First-principles data

LaCdTl [P6_3/mmc, no. 194] by r2SCAN meta-GGA => magnetic moment 0.10 μB/atom
ε-Lu2S3 by r2SCAN meta-GGA => lattice thermal conductivity along a at 300 K by the Boltzmann equation in r2SCAN 5.96 W/(m K), lattice thermal conductivity along b at 300 K by the Boltzmann equation in r2SCAN 5.96 W/(m K), lattice thermal conductivity along c at 300 K by the Boltzmann equation in r2SCAN 7.71 W/(m K), free path beyond which half of the heat is carried at 300 K by the Boltzmann equation in r2SCAN 115.4 nm, mean lattice thermal conductivity with one isotope of each element at 300 K by the Boltzmann equation in r2SCAN 6.55 W/(m K), share of the heat-carrying phonons' scattering that is by four-phonon collisions at 300 K by the Boltzmann equation in r2SCAN 5.6 %
CaBeSe2 [I-42d, no. 122] by r2SCAN meta-GGA => calculated band gap 2.78 eV
RbInTe2 [I4/mcm] by HSE06+D3 => magnetic moment 0.00 μB/atom
SrGaGeH [P3m1, no. 156] by HSE06 hybrid DFT => complexity factor of the electrons in HSE06 8.4, electron mass in HSE06, in the lightest direction 0.20 mₑ, electron mass in HSE06, in the heaviest direction 0.84 mₑ, least vertical distance from the electrons' band to the next, near its edge, in HSE06 1.03 eV, assured complexity factor of the electrons in HSE06 8.4, assured density-of-states mass of the electrons in HSE06 1.10 mₑ
NaAgPdSe2 [C2/m, no. 12] by r2SCAN+rVV10 => shear modulus 10 GPa, Young's modulus 27 GPa
CsNO3 [Pmmn, no. 59], (111) surface by r2SCAN+rVV10 => surface energy 0.26 J/m2
Sr3MoN4 [C2/c, no. 15], (31-1) surface by r2SCAN meta-GGA => surface energy 0.97 J/m2
Ga3O3(PO4) [R3m], (11-23) surface by r2SCAN+rVV10 (remark: may be polar) => surface energy 1.61 J/m2
La2MoO6 [I4_1/acd, no. 142] by r2SCAN meta-GGA => magnetic moment 0.00 μB/atom
TiVW2 [Immm] by r2SCAN meta-GGA => bulk modulus 206 GPa
Li7NbO6 [P1, no. 1], element: Li by harmonic phonons in HSE06 (as a correction to r2SCAN's) => lowest optical phonon at Γ (negative if imaginary) by HSE06 161 cm⁻¹, highest phonon at Γ without the LO shift by HSE06 753 cm⁻¹, lowest phonon among the waves that double the cell (negative if imaginary) by HSE06 70 cm⁻¹, most imaginary phonon (negative, or 0 if there is none) by HSE06 0 cm⁻¹, top of the phonon spectrum by HSE06 819 cm⁻¹, mean phonon frequency by HSE06 413 cm⁻¹